Simulation summary

r²SCAN predicts that the AlP (001)–VCoSi interface has a specific interfacial energy of 1.63 J m⁻².

r²SCAN gives the ZnO (0001)–Mo$_2$N interface a specific interfacial energy of 0.42 J m⁻².

r²SCAN gives the AlGaN$_2$ (0001)–ScCu$_2$Ga interface a specific interfacial energy of -0.18 J m⁻².

r²SCAN predicts that the GaP (100)–CoAl interface has a specific interfacial energy of 1.24 J m⁻².

r²SCAN gives the GaSb (100)–Li interface a specific interfacial energy of -2.93 J m⁻².

r²SCAN predicts that the InAs (100)–Sm interface has a specific interfacial energy of -3.45 J m⁻².

r²SCAN gives PtTe2 on β-Ga2O3(100) a specific interfacial energy of 1.13 J m⁻².

r²SCAN gives the Si (110)–MgIn interface a specific interfacial energy of 0.72 J m⁻².